Calculated properties

- ZB AlN containing 12.5% zinc and 4.17% molybdenum (cation basis), no applied stress, one SQS realization with cell contents Al₄₀Zn₆Mo₂N₄₈: LDA (remark: not checked against measurements) lattice constant a 4.383 angstrom
- Y-substituted rutile TiO₂ (8-f.u. supercell, 2 Y_Ti, 1 oxygen vacancy), most stable structure found, monoclinic Cm, (110) film epitaxially constrained to IrO₂, axes referred to ideal rutile with a ≤ b: PBEsol (remark: not checked against measurements; the rutile cell is partly reconstructed; for one orientation of the dopants) a 4.548 angstrom, lattice parameter b 4.825 angstrom, unit-cell dimension c 3.161 angstrom, V_cell/Z 34.07 Å³, maximum angular distortion of the unit cell from 90° 10.8 °
- polar orthorhombic (Pca21) ZrO2 with Ge on 6.25% of the cation sites, with the dopants filling adjacent cation planes in turn, normal to the polar phase's b axis, stress-free, Zr30Ge2O64 cell: r2SCAN+rVV10 (remark: not checked against measurements) lattice constant a 5.285 angstrom, lattice constant b 5.052 angstrom, cell length c 5.075 angstrom
- Mg-Ti co-doped wurtzite AlN with 16.7% Mg and 16.7% Ti on the cation sites, (0001) thin film under -3% biaxial strain, one quasirandom Al₃₂Mg₈Ti₈N₄₈ supercell: r2SCAN+rVV10 (remark: not checked against measurements) lattice constant a 3.090 angstrom, cell length c 5.131 angstrom